DFT results

Crystal & Space group & System & observed & Method & Remark & Result \\
\hline
InScAl2O6 & P21/c & (001) surface, 5.1 Å film & - & PBEsol0 & - & computed smallest direct gap 4.450 eV \\
orthorhombic NiCoW2 & Pmmm, #47 & - & - & LDA & - & lattice constant a 2.628 Å; lattice constant b 3.654 Å; lattice constant c 5.248 Å; density 15.99 g/cm³; mean distance to the nearest neighbour 2.601 Å; mean distance from W to its 12 nearest neighbours 2.612 Å \\
orthorhombic PtSi & Pnma & (100) surface, 8.4 Å film & PtSi (Pnma): work function 4.97 eV & PBEsol & - & work function 5.01 eV \\
WSTe & R3m & sheet, 2 layers & - & LDA (VWN) & - & computed smallest direct gap 0.627 eV \\
monoclinic SnHfS2Se2 & P2/m, #10 & two-dimensional crystal, 3 layers & - & MS2 & - & work function 6.12 eV \\
Sn3SiGe2C6 & Cm & (010) surface, 15.3 Å film & - & HSE06@PBE & - & electron affinity 4.29 eV \\
hexagonal VWS4 & P-6m2, #187 & substitutional phosphorus on the sulfur site (next to 3 W), 25% P & - & PBE+D3(BJ) & - & lattice constant a 3.161 Å; lattice constant c 11.54 Å; mean distance from the doped site to its 3 nearest neighbours 2.422 Å; change in volume per atom -1.713 % \\
WC-type NbN(11-20) surface & - & 8.8 Å film & - & PET-OMAD-S (machine-learned potential) & - & surface energy 2.84 J/m² \\
orthorhombic CuMgSe2(100) surface & Pmn2_1, #31 & 4.0 Å film & - & PBEsol & - & mean distance to the nearest neighbour 2.342 Å; distance between the film's outermost nuclei 2.353 Å; shortest distance between two atoms 2.262 Å \\
AlCl3 & - & Cd substituting for Al in a sheet, 1 in 8 & - & LDA & - & net spin moment of the cell 1 μB; largest spin moment on one atom 0.078 μB \\
trigonal AlBN2(11-20) surface & P3m1, #156 & 10.0 Å film & - & PBEsol & - & ionization potential 5.05 eV \\
trigonal MgGe2Br6 & P-3m1, #164 & substitutional antimony on the germanium site, 1 in 8 & - & rVV10 & - & substitution energy 1.69 eV \\
Li2AuGe & F-43m & neutral Li vacancy (next to 4 Au and 4 Li), 32-atom cell & - & r²SCAN & - & mean outward shift of the defect site's first shell of neighbours -0.238 Å; largest shift of a host atom 0.491 Å \\
trigonal Zn5MgO6 & P31m, #157 & substitutional fluorine on the oxygen site (site 2 of 3), 1 in 18 & - & PBE+D3(BJ) & - & substitution energy 0.23 eV \\
rhombohedral ordered Cd0.2Zn0.8Se(11-20) surface & R3m, #160 & 8.2 Å film & - & PBE & - & ionization potential 5.72 eV \\
trigonal ordered WS1.5Se0.5 & P3m1, #156 & neutral sulfur vacancy (site 1 of 3), 24-atom cell, from the pure elements & - & r²SCAN+D3(BJ)-ATM+SOC & doubtful: it includes the strain energy of another functional's geometry & defect formation energy 3.44 eV \\